First-principles data

At the DFT code (r2SCAN) level, beryllium-doped GaSe containing 30 mol% GaS, with a dopant concentration of 10^16.55 cm⁻³, grown at 900 °C and anion share 1 shows a base-10 logarithm of the hole concentration per cm³ of 15.43, a compensating charge density (log10 of the value in cm⁻³) of 14.31, a base-10 logarithm of the equilibrium solubility in cm⁻³ of 18.04 and a chemical potential excess over saturation of -0.410 eV.

According to r2SCAN, the (10-10) surface of NbAu2 (P6/mmm) has a γ_surf of 1.9 J/m^2.

According to r2SCAN+rVV10, the (100) facet of Pb3In (Pm-3m, no. 221) has a γ_surf of 0.5 J/m^2.

In experiments on Cu2BaS2 (Pnma), the band gap is 2.3 eV (α). At the HSE06 level, orthorhombic Cu2BaS2 shows a calculated smallest valence-to-conduction band separation at the same k-point of 2.03 eV.

At the VASP (PBE, k-mesh) level, VV⁰ in 3C-SiC with cap Ge+Ge+Ge at (+2, +2, +2)% strain shows a ZPL energy of 0.8429 eV, a S (Huang-Rhys factor) of 0.912 and a Stark dipole Δμz of -2.66 D.

According to r2SCAN+rVV10, against HSE06's band edges, Be at the B position (BeB) in LiB2PS2 (I-4m2, no. 119) has a dopant acceptor level above the VBM of 0.09 eV and an energy separation between the deepest defect level and the nearest band edge of 0.09 eV.

At the r2SCAN+rVV10 level, Zn4SiPo6 (C222, no. 21) shows a density of 7.30 g cm⁻³, an E_compound − E_competing phases of 46 meV per atom and an E_coh per atom of 2.54 eV per atom.

At the r2SCAN level, defect chalcopyrite mercury selenogallate (I-4, no. 82) shows a magnetization M of 0.0 μB per atom.